Simulation summary

[PBEsol on HSE06 bands+SOC] KLi2P [R-3m, rhombohedral]: isotropic average of the electron mobility at T = 300 K = 91.77 cm²/Vs, electron mobility perpendicular to the c axis at 300 K = 76.75 cm²/Vs, c-axis electron mobility at 300 K = 121.8 cm²/Vs
[PBEsol on HSE06 bands+SOC] GaBP2 [P-4m2, tetragonal], -0.8% uniaxial strain along [100]: isotropic average of the electron mobility at T = 300 K = 1335 cm²/Vs, mean electron mobility transverse to the applied stress at 300 K = 1486 cm²/Vs
[PBEsol on HSE06 bands+SOC] Cd2SeTe [P-4m2, tetragonal]: isotropic average of the electron mobility at T = 300 K = 964.6 cm²/Vs, electron mobility perpendicular to the c axis at 300 K = 954.5 cm²/Vs, c-axis electron mobility at 300 K = 984.8 cm²/Vs, μ_n (∥ stress, 300 K) = 984.8 cm²/Vs, mean electron mobility transverse to the applied stress at 300 K = 954.5 cm²/Vs, Tr(μ_h)/3 at T = 300 K = 80.81 cm²/Vs
[PBEsol on HSE06 bands+SOC] NaLiZnO2 [P3m1, trigonal]: isotropic average of the electron mobility at T = 300 K = 130.2 cm²/Vs, electron mobility perpendicular to the c axis at 300 K = 139.0 cm²/Vs, c-axis electron mobility at 300 K = 112.5 cm²/Vs
[PBEsol on HSE06 bands+SOC] wurtzite AlAs [P63mc]: isotropic average of the electron mobility at T = 300 K = 229.3 cm²/Vs, electron mobility perpendicular to the c axis at 300 K = 195.1 cm²/Vs, c-axis electron mobility at 300 K = 297.8 cm²/Vs, μ_n (∥ stress, 300 K) = 297.8 cm²/Vs, mean electron mobility transverse to the applied stress at 300 K = 195.1 cm²/Vs, Tr(μ_h)/3 at T = 300 K = 249.3 cm²/Vs; vs measured: AlAs (F-43m): electron mobility = 280 cm²/(V s) (300 K, Hall mobility, highest experimental value), electron mobility = 280 cm²/(V s) (300 K, weak doping limit), hole mobility = 100 cm²/(V s) (300 K); AlAs (cubic, F-43m): electron mobility = 180 cm²/(V s) (300 K)
[PBEsol on HSE06 bands+SOC] YScAl2N4 [R3m, rhombohedral], -0.8% biaxial strain in the (10-10) plane: isotropic average of the electron mobility at T = 300 K = 357.5 cm²/Vs, average electron mobility in the strained plane at 300 K = 355.4 cm²/Vs, electron mobility μ_e normal to the strain plane at 300 K = 361.8 cm²/Vs, Tr(μ_h)/3 at T = 300 K = 312.9 cm²/Vs, mean in-plane hole mobility at 300 K (plane of strain) = 369.7 cm²/Vs, μ_p normal to the strained plane at 300 K = 199.1 cm²/Vs
[PBEsol on HSE06 bands+SOC] NiAs-type MgSe: isotropic average of the electron mobility at T = 300 K = 126.2 cm²/Vs, electron mobility perpendicular to the c axis at 300 K = 115.4 cm²/Vs, c-axis electron mobility at 300 K = 147.9 cm²/Vs, Tr(μ_h)/3 at T = 300 K = 19.94 cm²/Vs, μ_h,ab (300 K) = 24.68 cm²/Vs, out-of-plane (c-axis) hole mobility at 300 K = 10.45 cm²/Vs
[PBEsol on HSE06 bands+SOC] LiTaOsPb [F-43m, cubic]: isotropic average of the electron mobility at T = 300 K = 135.2 cm²/Vs, Tr(μ_h)/3 at T = 300 K = 130.1 cm²/Vs